Simulation summary

Q: What does HSE06+D3(BJ) give for ScCl (R3̄m, rhombohedral)?
A: The calculated E_gap is 0.00 eV.

Task: estimate the PBEsol result for a (001) thin film of LuVO₄ (around 8 Å in thickness, indices relative to the ordered structure's axes).
Answer: calculated E_gap 2.41 eV

Q: What does HSE06 give for the (110) surface of half-Heusler LiZnAs (F-43m) (12.5 Å film)?
A: The calculated E_gap is 1.58 eV.
Experiment gives bulk LiZnAs (F-43m) a band gap of 1.5 eV (direct).

Q: What does LDA+U give for a (001)-oriented NiTi₂O₅ surface (Cmcm, orthorhombic) (film thickness 9.8 Å)?
A: The calculated E_gap is 2.47 eV.

Q: What does HSE06 give for Ce₂Pd₂Pb (P4/mbm, tetragonal)?
A: The calculated E_gap is 0.00 eV.

Q: What does r2SCAN+SOC give for Hf₅C₄N (I4/m, tetragonal)?
A: The calculated E_gap is 0.00 eV.

Task: estimate the HSE06+D3(BJ) result for BaSrAs₄F₁₆ (C2/m, monoclinic).
Answer: calculated E_gap 6.41 eV

Q: What does HSE06 give for a (110)-oriented ordered Ga₀.₂Al₀.₈N surface (I4/m, tetragonal) (film thickness 18.3 Å)?
A: The calculated E_gap is 3.61 eV.